Computed values

* freestanding HfO2 membrane with (201) faces and 8 cation layers, derived from the antipolar orthorhombic Pbca polymorph, top and bottom surfaces each with 3 H2O added per 74 Å², Miller indices of the 10.0 × 5.2 × 5.0 Å cell: r²SCAN on r²SCAN+rVV10 geometries (remark: the same calculation in r2SCAN+rVV10 missed its lab check) specific surface energy (mean of both faces, relative to the crystal and free H2O at 0 K) 0.5 J/m^2, adsorption energy per H2O relative to the bare film (negative if favorable) -1.830 eV
* freestanding (010)-oriented Hf0.5Zr0.5O2 thin film 6 cation layers thick, cut from the ferroelectric orthorhombic Pca2_1 phase, P ∥ c, alternating Hf/Zr planes, ε_biaxial = -1.5%, clean: one-shot HSE06 on r²SCAN+rVV10 orbitals and geometries (remark: not checked against measurements; it may have no barrier to the lower form; only metastable) specific surface energy (mean of both faces, relative to the equally strained crystal) 1.9 J/m^2, energy difference ΔE relative to the undeformed monoclinic (P21/c) bulk crystal 596.5 meV per cation
* cobalt metal (P6_3/mmc, hexagonal), (40-43) surface plane, unreconstructed stepped surface, (10-11) terraces with closely spaced top two planes, PBEsol minimum-energy edge termination with 8-fold coordinated Co as its least coordinated atom: RPBE on rescaled PBEsol geometries (remark: not checked against measurements) specific surface energy 2.2 J/m^2; vs observed: Co (phase not stated): mean surface energy = 2.282 J/m² (high temperature, printed temperature unit doubtful)